Crystal & Functional & Result \\
\hline
Fm$\bar{3}$m NaCl(100)/I4/mmm SrO$_{2}$(001) & r²SCAN+rVV10 & work per unit area to separate the interface into two free surfaces 0.281 J/m2; shortest nearest-neighbour distance across the interface 2.63 angstrom; interface dipole (ID) 0.352 eV \\
Fm$\bar{3}$m NaBr(110)/R$\bar{3}$m Sr$_{2}$NI(10$\bar{1}$4) heterojunction, lattice match 2 & r²SCAN+rVV10 with HSE06 band edges & VBO (film relative to the substrate) -2.57 eV; CBO (film relative to the substrate) -0.0288 eV \\